At the r2SCAN+D3(BJ) level, neutral Hg(i) in hexagonal HgO (space group #152) (24-atom cell) shows a largest shift of a host atom of 1.359 Å.
According to DFT (PBE), neutral C(i) in AlNb2C MAX phase (space group #194) (under -0.75% of biaxial strain in the (0001) plane (on the ordered crystal's own axes), 32-atom cell) has a largest shift of a host atom of 0.183 Å.
According to r2SCAN+D3(BJ), neutral H(i) in Hf3SSe5 (space group #156) (36-atom cell) has a largest shift of a host atom of 0.112 Å.
At the DFT (PBEsol) level, a neutral O interstitial in 4H-Cu (space group P63/mmc) (36-atom cell) shows a largest shift of a host atom of 0.180 Å.
At the r2SCAN meta-GGA level, neutral H(i) in ordered SrIn0.5Al3.5 (space group #5) (30-atom cell) shows a largest shift of a host atom of 0.226 Å.
At the DFT (PBE) level, neutral H(i) in α-GaF3 (32-atom cell) shows a largest shift of a host atom of 0.352 Å.
According to DFT (PBE), neutral V(O) (site 4 of 6) in ordered Ga1.5Al0.5O3 (space group #8) (30-atom cell) has a largest shift of a host atom of 0.165 Å.
At the DFT (PBE) level, a neutral Li interstitial in Ge5Si (space group P63mc) (48-atom cell) shows a largest shift of a host atom of 0.070 Å.
At the DFT (PBE) level, neutral F(i) in Sn3TiO8 (space group #21) (36-atom cell) shows a largest shift of a host atom of 0.635 Å.
At the r2SCAN meta-GGA level, neutral Li(i) in hexagonal LaCl3 (24-atom cell) shows a largest shift of a host atom of 0.150 Å.
According to PBE+D3(BJ), a neutral S interstitial in Sb2SSeI2 (space group Pmn21) (24-atom cell) has a largest shift of a host atom of 1.334 Å.
At the DFT (PBE) level, neutral B(i) in delta-MoN (space group #186) (32-atom cell) shows a largest shift of a host atom of 0.242 Å.
According to r2SCAN meta-GGA, neutral H(i) in YbNaS2 (space group #166) (28-atom cell) has a largest shift of a host atom of 0.122 Å.
At the DFT (PBEsol) level, neutral H(i) in Pd2MoTiSi4 (space group #123) (32-atom cell) shows a largest shift of a host atom of 0.307 Å.
At the r2SCAN meta-GGA level, neutral Ca(i) in antifluorite Ca2Ge (48-atom cell) shows a largest shift of a host atom of 0.175 Å.
According to DFT (PBE), a neutral N interstitial in ZrHf2N4 (space group Pm) (28-atom cell) has a largest shift of a host atom of 0.175 Å.
According to DFT (PBE), a neutral N interstitial in TiCrN2 (space group P4/mmm) (32-atom cell) has a largest shift of a host atom of 0.633 Å.
According to PBE+D3(BJ), neutral H(i) in WMoS2Te2 (space group #187) (under -0.75% of biaxial strain in the (0001) plane (on the ordered crystal's own axes), 24-atom cell) has a largest shift of a host atom of 0.035 Å.
At the DFT (PBE) level, neutral V(B) (site 2 of 2) in NiCoB2 (space group #38) (24-atom cell) shows a largest shift of a host atom of 0.093 Å.
At the DFT (PBE) level, neutral O(i) in CdS (space group #119) (under +2% of biaxial strain in the (001) plane, 32-atom cell) shows a largest shift of a host atom of 0.442 Å.
According to DFT (PBE), neutral In(i) in ZnGaInO4 (space group #160) (under +0.8% of biaxial strain in the (0001) plane (on the ordered crystal's own axes), 28-atom cell) has a largest shift of a host atom of 2.608 Å.
At the r2SCAN meta-GGA level, neutral Cu(i) in chalcopyrite ZnGeP2 (32-atom cell) shows a largest shift of a host atom of 0.087 Å.
According to DFT (PBEsol), neutral Be(i) in BeSO4 (space group #82) (30-atom cell) has a largest shift of a host atom of 1.228 Å.
At the DFT (PBE) level, neutral Pb(i) in BiPbAu4 (space group #216) (24-atom cell) shows a largest shift of a host atom of 1.495 Å.